Calculated properties

With DFT-PBEsol, we obtain for S_Ni at the Σ3 (111)[1-10] STGB in CsCl-type NiAl (one impurity atom per 0.57 nm²) (remark: not checked against measurements) a minimum segregation energy over all sites, relative to a substitutional site in bulk NiAl (negative if bound) of -1.36 eV.
With DFT (r2SCAN), we obtain for substitutional Si on Al sites at the NiAl(110)/TaN(0001) interface (WC-type TaN, Ta-terminated) (most compressed Al site substituted (one solute per 1.51 nm²), 13:20 commensurate cells, misorientation 16.1°, TaN strains 1.5% and -0.6%) (remark: not checked against measurements; an idealized interface, with no sites tried inside the TaN) a ΔE<sub>seg</sub> from a substitutional site in bulk NiAl (negative = attractive) of -0.79 eV.
With DFT (r2SCAN), we obtain for Si substituting for Ni at the coincidence interface of NiAl(110) with Si-terminated 3C-SiC(111) (substitutional solute on the Ni sublattice at 0.9 Å from the interfacial plane, 1.16 nm² per solute, 10:14 supercell matching, rotation 10.9°, in-plane strain in SiC of 1.4% and -0.6%) (remark: not checked against measurements; an idealized interface, with no sites tried inside the SiC) a ΔE<sub>seg</sub> from a substitutional site in bulk NiAl (negative = attractive) of -0.59 eV.
With DFT (r2SCAN), we obtain for Al-site S at the coincidence interface of NiAl(110) on O-terminated α-quartz SiO<sub>2</sub>(0001) (substitutional solute on the Al sublattice at 1.8 Å from the interfacial plane, 1.74 nm² per solute, 15:8 supercell matching, rotation 30°, in-plane strain in SiO<sub>2</sub> of 2.9% and 0.8%) (remark: not checked against measurements; an idealized interface, with no sites tried inside the SiO2; the partner has distorted; the solute has traded sites with a host atom; the solute relaxes over 1 Å off that site) a ΔE<sub>seg</sub> from a substitutional site in bulk NiAl (negative = attractive) of -2.81 eV.
With r2SCAN+rVV10, we obtain for Ni substituting for Al at the coincidence interface of NiAl(110) with two sheets of graphene (substituting on the most compressed Al site, one antisite atom per 1.04 nm², matched at 9:20 surface cells, rotated by 30°, graphene strained by 0.8% and -1.2%) (remark: not checked against measurements; an idealized interface, with no sites tried inside the graphene) a ΔE<sub>seg</sub> from a substitutional site in bulk NiAl (negative = attractive) of 0.06 eV.
Calculations on P substituting for Al at the coincidence interface of NiAl(110) with bcc Ta(110) (substituting on the most compressed Al site, one solute atom per 0.70 nm², matched at 2:3 surface cells, rotated by 0°, Ta strained by 0.1% and 0.1%) with DFT (r2SCAN) (remark: not checked against measurements; an idealized interface, with no sites tried inside the Ta) yield a ΔE<sub>seg</sub> from a substitutional site in bulk NiAl (negative = attractive) of -0.12 eV.